DFT results

When a (1 1 0) slab of Ba1 Sr2 Zn1 (P4/mmm, tetragonal) (11.2 Å film) is calculated with r²SCAN, the average nearest-neighbor distance is 3.496 Å, the distance between the top and bottom atomic planes of the slab is 9.349 Å and the shortest interatomic distance is 3.224 Å.
We ran r²SCAN on a (1 0 0) slab of Pt2 Si2 Zr1 (P4/nmm, tetragonal) (3.9 Å film) and found that its average nearest-neighbor distance is 2.425 Å, its distance between the top and bottom atomic planes of the slab is 2.423 Å and its shortest interatomic distance is 2.348 Å.
When a (1 1 0) slab of zircon-type GdCrO4 (7.6 Å film) is calculated with PBEsol, the average nearest-neighbor distance is 1.789 Å, the distance between the top and bottom atomic planes of the slab is 7.006 Å and the shortest interatomic distance is 1.656 Å.
We ran r²SCAN on the (110) surface of ZrRuNiIn (F-43m) (6.7 Å film) and found that its average nearest-neighbor distance is 2.649 Å, its distance between the top and bottom atomic planes of the slab is 4.934 Å and its shortest interatomic distance is 2.576 Å.